Simulation summary

## InGaZnO$_4$ (amorphous, low density, 5.53 g/cm³), O atom (bonded to 2 Ga and 2 Zn; 3.97 Å from the defect) at an O vacancy holding two H (charge +2; as one H on metal and a hydroxyl; the missing O was bonded to 2 In, 1 Ga and 1 Zn; nearest metals Ga at 1.7 Å, Zn at 2.0 Å, In at 2.6 Å, In at 2.9 Å and Ga at 3.1 Å)
HSE06 on r²SCAN geometries results
remark: such values missed their lab check; a learned potential made the glass
¹⁷O quadrupole coupling constant (C_Q): 3.95 MHz